According to HSE06-D3(BJ) on r²SCAN+rVV10 geometries, He/1H-MoSe₂ (one He atom, pristine free-standing monolayer) (remark: r2SCAN+rVV10 missed its lab check on the few such cases measured; partly strain, at r2SCAN+rVV10's lattice constant) has an energy relative to the free gas (at the transition state for passing through) of 4.57 eV, a barrier to pass through the sheet from its physisorption well of 4.60 eV and a barrier from its well within the opening to the highest point of its way through of 0.43 eV.
At the r²SCAN+rVV10 level, single CO₂ on free-standing 1L h-BN (one molecule) with a 13-atom vacancy of the three hexagons about one B, each of the 9 rim atoms bonded to one H (remark: r2SCAN+rVV10 missed its lab check on the few such cases measured; only a gas that has settled in a well meets a barrier) shows an energy relative to the free gas (at the transition state for passing through) of -0.171 eV.
At the HSE06-D3(BJ) on r²SCAN+rVV10 geometries level, one H₂O molecule on suspended graphene containing a double vacancy whose 4 edge atoms are replaced by N (remark: r2SCAN+rVV10 missed its lab check on the few such cases measured; one such state, which may not be the lowest) shows an energy relative to the free gas (dissociated and chemisorbed) of -0.032 eV.
At the rev-vdW-DF2 on r²SCAN+rVV10 geometries level, one Ne atom on free-standing graphene with a divacancy whose 4 rim atoms each carry one H (remark: r2SCAN+rVV10 missed its lab check on the few such cases measured; partly strain, at r2SCAN+rVV10's lattice constant) shows an energy relative to the free gas (at the transition state for passing through) of 3.17 eV and a barrier to pass through the sheet from its physisorption well of 3.21 eV.